First-principles data

r²SCAN+rVV10 predicts that the etch step (*Si)2(*SiF)SiF + CF2(g) → (*Si)(*SiF)SiF-CF2-*Si (CF2 inserting into the Si-Si back bond) on Si(100)-2×1 with the dangling bond of every dimer atom saturated by one F (1.18 nm² surface cell) (remark: its k-points omit Γ, so the gap may be too wide) has a vacuum-referenced highest occupied eigenvalue of the slab prior to the step of -6.77 eV and a slab conduction band minimum (CBM) including surface states, relative to vacuum, before reaction of -5.34 eV.
r²SCAN+rVV10 gives the etch step *NH + HBr(g) → Br (held as an anion, near the surface but with no covalent bond to it) + *NH-H (HBr splitting its H-Br bond) on GaN(10-10), with one NH2 on each top Ga and one H on each top N (0.99 nm² cell) a vacuum-referenced highest occupied eigenvalue of the slab prior to the step of -5.09 eV, a slab conduction band minimum (CBM) including surface states, relative to vacuum, before reaction of -2.53 eV and a change Δp in the outward component of the cell's electric dipole moment from the starting surface to the final state with products adsorbed of -0.85 e Å.